Calculated properties

r2SCAN+rVV10 gives Ni5SbTe2 (I4/mmm, no. 139) a surface energy of the most stable facet and termination of 0.26 J/m2 and a work function Φ for the most stable facet and termination of 4.38 eV.
r²SCAN gives YCo2In (Pmma) a surface energy of the most stable facet and termination of 0.90 J/m2 and a work function Φ for the most stable facet and termination of 3.98 eV.
r²SCAN gives AlCo2Fe2 (R-3m, no. 166) a surface energy of the most stable facet and termination of 2.31 J/m2.
r²SCAN gives Sc3PdAl3Ge2 (P-62m) a surface energy of the most stable facet and termination of 1.10 J/m2 and a work function Φ for the most stable facet and termination of 3.91 eV.
r²SCAN predicts that Tl5Gd3 (Cmcm, no. 63) has a surface energy of the most stable facet and termination of 0.71 J/m2.
r²SCAN predicts that CuSi64 (R-3m, no. 166) has a surface energy of the most stable facet and termination of 1.34 J/m2 and a work function Φ for the most stable facet and termination of 4.83 eV.
r²SCAN predicts that HfRhGa2 (Cmcm) has a surface energy of the most stable facet and termination of 1.42 J/m2.
r²SCAN gives Ga2ZnY3 (P-3m1, no. 164) a surface energy of the most stable facet and termination of 1.15 J/m2.
r²SCAN predicts that Ga3Nb12Sb (Pmmm, no. 47) has a surface energy of the most stable facet and termination of 1.52 J/m2 and a work function Φ for the most stable facet and termination of 4.23 eV.
r2SCAN+rVV10 predicts that La3BiO2 (I4/mmm) has a surface energy of the most stable facet and termination of 0.55 J/m2 and a work function Φ for the most stable facet and termination of 2.16 eV.
r2SCAN+rVV10 gives rock salt CeTe a surface energy of the most stable facet and termination of 0.63 J/m2 and a work function Φ for the most stable facet and termination of 2.92 eV.
r²SCAN predicts that Sc5O2 (C2/m, no. 12) has a surface energy of the most stable facet and termination of 1.21 J/m2 and a work function Φ for the most stable facet and termination of 3.14 eV.